Calculated properties

compound	symmetry	case	functional	remark	substitution energy [eV]
TaMoN2	P-3m1	V substituting for Mo (site 1 of 2), 1 in 8	r²SCAN	-	-1.2
As1 In2 P1	R3m, No. 160	substitutional Pb on the In site (next to 3 As and 1 P), in-plane biaxial strain of +3%, (0001) orientation (pseudocubic {111}), 1-in-14 substitution	RPBE	doubtful: it includes the strain energy of another functional's geometry	0.9
Hf3N4	I41/amd	Al substituting for Hf (4-fold site), 1 in 12	PBEsol	-	3.2
Cu1 O2 Sn1	P4mm, No. 99	substitutional In on the Cu site, 1 in every 8 substituted	LDA	doubtful: it includes the strain energy of another functional's geometry	-2.0